Task: estimate the GGA-PBEsol result for diffusion of the Ge interstitial or interstitialcy along the Σ5 (001) twist grain boundary in diamond-cubic Si (charge state 0) (remark: not checked against measurements).
Answer: segregation energy from the same defect in bulk Si (negative if bound) -1.37 eV